Calculated properties

When Ho₂O₇Ru₂ in Fd3̄m is calculated with r2SCAN, the mean spins with what they induce (Ru) is 1.86 μB.
When F₆SnTc in R3̄ is calculated with r2SCAN, the mean spins with what they induce (Tc) is 3 μB.
We ran r2SCAN on CuHgO₄Ra₂ in P4/mmm and found that its mean spins with what they induce (Cu) is 0.60 μB.
We ran r²SCAN+U+rVV10 on F₁₂NiRh₂ in P1̄ and found that its mean spins with what they induce (Ni) is 2 μB and its mean spins with what they induce (Rh) is 2 μB.
We ran r2SCAN on BaLaNiO₄ in I4mm and found that its mean spins with what they induce (Ni) is 1 μB.
When F₁₂NaTl₂V₃ in R3̄m is calculated with r²SCAN+U, the mean spins with what they induce (V) is 2 μB.
We ran r²SCAN+U on BaCoEr₂O₅ in Pnma and found that its mean spins with what they induce (Co) is 3 μB.
We ran r2SCAN on Hf₂Sb₃Zr₃ in P6₃/mcm and found that its mean spins with what they induce (Zr) is 0.43 μB.
When C₇H₅CuN₃O₂ in Pnma is calculated with r²SCAN+rVV10, the mean spins with what they induce (Cu) is 1 μB.
When Ra2MnNbO6 in I4/mmm is calculated with r²SCAN+U, the mean spins with what they induce (Mn) is 4 μB.
We ran r2SCAN on fergusonite gadolinium orthotantalate in C2/c and found that its mean spins with what they induce (Gd) is 7 μB.
When CrV2O5 in Cc is calculated with r²SCAN+U, the mean spins with what they induce (Cr) is 3 μB.
When Cr₃Hf₂V in R3̄m is calculated with r2SCAN, the mean spins with what they induce (V) is 0.66 μB and the mean spins with what they induce (Cr) is 1.09 μB.
We ran r²SCAN+rVV10 on Cr₂Rb₂Se₆Ti in C2/m and found that its mean spins with what they induce (Cr) is 3 μB.
When CrK₃Rh₂Se₆ in C2/m is calculated with r2SCAN, the mean spins with what they induce (Cr) is 3 μB.
We ran r2SCAN on Cr₂GeS₆V in R3 and found that its mean spins with what they induce (V) is 2.5 μB.
We ran r²SCAN+U on Co₂O₇Ta₂ in C2/m and found that its mean spins with what they induce (Co) is 3 μB.
We ran r2SCAN on Ca2LaRuO6 in P21/c and found that its mean spins with what they induce (Ru) is 3 μB.
When Ba₂LaO₆Os in Fm3̄m is calculated with r2SCAN, the mean spins with what they induce (Os) is 2.86 μB.
We ran r²SCAN+U on BaF₆W in C2/m and found that its mean spins with what they induce (W) is 2 μB.
When MnO₆Sn₂Zn in R3 is calculated with r²SCAN+U, the mean spins with what they induce (Mn) is 5 μB.
When EuGa2 in Imma is calculated with r²SCAN+U, the mean spins with what they induce (Eu) is 7.09 μB.
When Na3RhF7 in Cm is calculated with r2SCAN, the mean spins with what they induce (Rh) is 1 μB.
When TlMnScF6 in P312 is calculated with r²SCAN+U, the mean spins with what they induce (Mn) is 5 μB.
When K3Na3CrBr8 in C2/m is calculated with r²SCAN+U+rVV10, the mean spins with what they induce (Cr) is 4 μB.
We ran r2SCAN on InO₂V in C2/m and found that its mean spins with what they induce (V) is 1.83 μB.
We ran r²SCAN+U on CuMgO₇P₂ in P1̄ and found that its mean spins with what they induce (Cu) is 1 μB.
We ran r2SCAN on CoLiNaO₃ in C2/c and found that its mean spins with what they induce (Co) is 2.95 μB.
When AlB₂Co₂ in Cmmm is calculated with r2SCAN, the mean spins with what they induce (Co) is 0.53 μB.
When BaPdCr2O8 in P-3 is calculated with r2SCAN, the mean spins with what they induce (Pd) is 2 μB.
When Cl₆CsSnTi in C2 is calculated with r²SCAN+U+rVV10, the mean spins with what they induce (Ti) is 1 μB.
We ran r2SCAN on cubic spinel CuO₄Rh₂ and found that its mean spins with what they induce (Cu) is 1 μB.